| Compound | Symmetry | Case | Method | Remark | Result |
|---|---|---|---|---|---|
| Co at the Σ5 (310)[001] symmetric tilt grain boundary in fcc Ir | - | substituting for Ir, 4.28 solute atoms per nm² | LDA + Landauer transport | the same calculation in r2SCAN missed its lab check on pure metals' clean boundaries; the solute hardly binds there; the solute's site lies off the boundary plane; the functionals differ widely on the added resistance; what a magnetic solute adds depends strongly on the functional; may not be converged | excess specific resistance relative to the clean boundary -0.073 fΩ m²; specific resistance 0.704 fΩ m²; ⟨R⟩, average electron reflection probability 59.2 %; areal Landauer conductance 0.8410 ×10¹⁵ S/m² |
| gaseous TaCl2 | - | name: tantalum dichloride | binary-encounter-Bethe (BEB) theory on G0W0 levels//ωB97X-D3(BJ) | not checked against measurements; a ground state's spin is unsure | total cross section for ionization by electron impact at 70 eV 12.5 Å²; total cross section for ionization by electron impact at 100 eV 11.8 Å²; total cross section for ionization by electron impact at 200 eV 9.03 Å²; total cross section for ionization by electron impact at 500 eV 5.15 Å²; total cross section for ionization by electron impact at 1000 eV 3.09 Å² |
| clean NiAl(110) surface | - | ordered monolayer of the thiol C11H25NS (R-SH → RS* + ½ H2, R = 11-aminoundecyl) | BEEF-vdW on rev-vdW-DF2 geometries | this kind of calculation missed its lab check | optimal packing density in terms of energy per molecule, comparing 3.46 and 4.33 4.33 molecules/nm² |
| O₂* → 2 O* on Me-amd-precovered Ru(0001) (3.1 Me-amd nm⁻²) | - | 1.59 nm² cell, Me-amd: N,N'-dimethylacetamidinate | harmonic transition-state theory on optB88-vdW//rev-vdW-DF2 | the same calculation in rev-vdW-DF2 missed its lab check on clean surfaces' barriers; any barrier to entering the layer is left out | log10 of the probability of reaction per impinging gas molecule at 300 °C, provided the layer does not block it 0.0 |
| near-interface P–H complex (P on the Si site) in HfSiO₄/Si(001) | - | 3.2 Å below the upper HfSiO₄/Si(001) interface (interface 1), in the Si | r²SCAN | one site in one model; one charge is only metastable; its depth differs with its charge; the same calculation in HSE06 missed its lab check | energy of the +2/+1 charge transition level above the valence-band maximum of silicon 1.11 eV; energy of the +1/0 charge transition level above the valence-band maximum of silicon -0.45 eV |
| silanol-terminated SiO₂(101) in the α-cristobalite structure, α_OH = 4.9 OH/nm² (single silanols only) | - | reaction O-WCl4* + ZnEt2 → O-WEtCl3* + ZnEtCl (ligand swap with a co-reactant; following O-H* + WCl5 → O-WCl4* + HCl; the grafted W is bonded to one O and one OH of the surface), cell cross-section 1.63 nm² parallel to the surface | transition-state theory on r²SCAN+rVV10 | not checked against measurements | log₁₀ of the first-order rate constant for reaction from the adsorbed state, in s⁻¹, at 100 °C 10.2; log₁₀ of the first-order rate constant for reaction from the adsorbed state, in s⁻¹, at 200 °C 10.8; log₁₀ of the first-order rate constant for reaction from the adsorbed state, in s⁻¹, at 300 °C 11.2; log₁₀ of the first-order rate constant for reaction from the adsorbed state, in s⁻¹, at 400 °C 11.5 |
| clean AlN(101̄0) | - | surface N atom (bonded to 3 Al, and to C of the adsorbate; 0.1 Å above the adsorbate-free surface's top heavy atom) beside intact adsorbed Mo(CO)6, adsorption density 1.08 nm⁻² | HSE06 ΔSCF on r²SCAN+rVV10 geometries | its lab check passed, but had no case like this; a bond of the surface opens | N 1s core-level binding energy (CLBE, from the surface's pre-adsorption vacuum level, aligned to one measured peak) 402.56 eV; ΔBE(N 1s) vs. the substrate peak 1.44 eV |
| cubic yttrium oxide | Ia3̄, #206 | silicon-on-yttrium substitution neighboring a nitrogen-on-oxygen substitution, charge +3, C1 symmetry, local vibrational mode: the 3rd highest of 5 | HSE06 at r²SCAN's lattice | its lab check passed, but had no case like this | ν_harm 872 cm-1 |
| hydroxylated m-HfO₂(1̄11) slab with 2.3 singly coordinated and 2.3 bridge-bonded OH groups per nm² of surface | - | Cl atom (in Cl3Ge; bonded to Ge) of reacted GeCl4 (split into Cl3Ge (on Hf and O) and Cl (on Hf)), adsorption density 0.76 nm⁻² | r²SCAN ΔSCF on r²SCAN+rVV10 geometries | its lab check passed, but had no case like this; other products may be lower | Cl 2p3/2 core-level binding energy (CLBE, from the surface's pre-adsorption vacuum level, aligned to one measured peak) 203.66 eV |
| gaseous Ni(Me-amd)2 | - | name: bis(N,N'-dimethylacetamidinato)nickel | ωB97X-D3(BJ) | - | Ni–N interatomic distance (central atom to ligand) 1.917 Å; smallest N–Ni–N bond angle 69 deg; largest ∠N–Ni–N 180 deg |
| Br-covered InP(110) at a coverage of 10.9 Br atoms/nm², starting from the clean surface | - | removal of one surface atom as PBr3(g), simulation cell with a 1.47 nm² cross-section parallel to the surface | r²SCAN+rVV10 | not checked against measurements; a rebuilt layer, which a real surface needn't reach; an upper bound | removal energy at the easiest site found, with any ligands taken from the surface 3.80 eV |
| diamond (carbon) | - | zinc interstitial defect | G₀W₀@r²SCAN + r²SCAN relaxation energies | a lower state may be missing; not converged with the cell's size; a charge may not be stable; the host's gap may be too narrow; not checked against measurements | (-1/-2) double acceptor level above the valence band 5.34 eV |
| bare Al(111) surface | - | ordered monolayer of the amine C12H27N (R-NH2 → RNH2*, R = dodecyl), 3.63 molecules per square nanometre, with 1 in the computational cell | BEEF-vdW on rev-vdW-DF2 geometries | not checked against measurements | WF of the uncoated surface 4.28 eV |
| scission of surface-bound CCHCHCHCCC into surface-bound CCHCHCHC and C2 on the Al/Ru termination of RuAl(110) | - | - | rev-vdW-DF2 | this method missed its lab check | activation energy (E_a) relative to the adsorbed reactant state 0.66 eV |
| oxygen vacancy near the Al₂O₃/GaN(0001) interface | - | amorphous Al₂O₃ on GaN(0001) (Ga face), interface no. 1, 2.7 Å from the interface into the Al₂O₃ | TASK | one site in one model; a metastable level in HSE06; a nearby site is lower; a lower state of another sort isn't counted; the carrier is trapped on other atoms nearby; the same calculation in HSE06 missed its lab check | E_t − E_v (+1/0), GaN 2.81 eV |
| chlorinated α-phase Al₂O₃(0001) bearing 5.1 terminal chlorine (Cl) and 5.1 bridging OH groups per nm² | - | O atom (in C9H21O3Ti; bonded to C and Ti, and to Al of the surface; one of 2 alike) of the adsorbed product of the step O-H* + Ti(OiPr)4 → O-Ti(OiPr)3* + iPrOH, adsorption density 0.73 nm⁻² | PBEsol ΔSCF on r²SCAN+rVV10 geometries | its lab check passed, but had no case like this; the product may have lower forms | O 1s core-level binding energy (CLBE, from the surface's pre-adsorption vacuum level, aligned to one measured peak) 538.70 eV; ΔBE(O 1s) vs. the substrate peak 0.65 eV |
| reaction ScCp3* → Sc(cyclo[CCHCHCHCH])Cp2* + H* on Al/Sc-terminated Al3Sc(111) precovered with 3.4 C2H5 per nm² | - | 2.03 nm² of surface per periodic cell | rev-vdW-DF2 | this method missed its lab check on clean surfaces' barriers; the surface itself rearranges; the layer rearranges into a higher form than its reference, and a lower one may exist; any barrier to entering the layer is left out | transition-state energy relative to the gas-phase reactant 0.06 eV |
| free-standing 4-cation-layer film of hexagonal P-3m1 La₂O₃ with (0001) faces | - | p(2×2), 3 NH on O sites on each face per 53 Å² cell, hkl on a = 3.9, b = 3.9, c = 6.1 Å | LDA on r²SCAN+rVV10 geometries | not checked against measurements | surface energy γ (mean of both faces, relative to the crystal and free NH3 and H2O at 0 K) 2.5 J/m²; energy relative to the bulk hexagonal (P-3m1) phase and free NH3 and H2O at 0 K 1024.9 meV per cation; surface functionalization energy per O replaced by NH (from the bare film, reactant NH₃, byproduct H₂O, negative if downhill) 1.659 eV |
| zircon-type hafnium silicate | - | aluminum-on-silicon substitution neighboring an aluminum-on-silicon substitution, charge -1, spin 1/2, about Cs symmetry, nucleus: O with 1 Al at 1.81 Å and 2 Hf at 2.19 to 2.33 Å, with the most spin | HSE06 | this charge is never the stable one | isotropic hyperfine interaction with the oxygen-17 nucleus -46.3 MHz; anisotropic part b of the ¹⁷O hyperfine interaction (A∥ = a_iso + 2b) -121 MHz; ¹⁷O C_Q -13.9 MHz; asymmetry of the EFG tensor 0.16; spin-up minus spin-down electron count in the atom's Voronoi cell 0.811 electrons; integrated s spin density inside the atomic PAW sphere 0.012 electrons |
| TS for inward diffusion of B at Sc-terminated ScSi(010) | - | axes c < a < b, 1.7 B atoms/nm², between its most stable site up to 2.15 Å deep and that 2.15 to 4.3 Å deep | rev-vdW-DF2 | run without spin, though it may be magnetic; the saddle leads to a state with a displaced host atom | signed vertical distance of B above the clean slab's top atoms -2.27 Å; B–Si nearest-neighbour distance 1.92 Å; B–Sc nearest-neighbour distance 2.24 Å; Bader charge on B -1.98 e |
| P replacing Si near the interface of a SiO₂ overlayer on Si₃N₄ | - | site with 1 N and 3 O neighbors in amorphous SiO₂, 0.9 Å away from interface 2 | TASK | one site in one model; the same calculation in HSE06 missed its lab check | defect effective U parameter centered on charge state 0 -0.21 eV |
| stibnite antimony trisulfide | Pnma, #62 | carbon-on-sulfur substitution, substitutional on Wyckoff letter c (multiplicity 4), antimony coordination number 3, mean neighbour distance 2.72 Å | DD-RSH-CAM | - | (+2/0) transition level above the valence band 0.94 eV; (+2/0) transition level below the conduction band 0.87 eV; (0/-2) transition level above the valence band 0.97 eV; (0/-2) transition level below the conduction band 0.85 eV |
| anatase polymorph of TiO₂ doped substitutionally with 1 Nd (for Ti) and interstitially with 1 H per 16 formula units | - | lowest-energy ordering found, zero-stress cell, space group Pm, a and b of the ideal anatase cell chosen so that a ≤ b, single domain at 0 K under fixed strain | PBEsol | the same calculation in r2SCAN+rVV10 missed its lab check | large-signal permittivity along b over ±1 MV/cm 56.1; field-induced polarization along b at 1 MV/cm 4.88 μC cm⁻²; volumetric capacitive energy density at 1 MV cm⁻¹ along b 2.40 J/cm³ |
| GaN(0001) with NH₂ on three of every four top Ga atoms and NH₃ on the fourth, with adsorbed C₂H₆ | - | undissociated, 0.95 molecules/nm² | r²SCAN+rVV10 | not checked against measurements; the slab has an unscreened polarization field | ΔE_ads (negative means binding) -0.21 eV |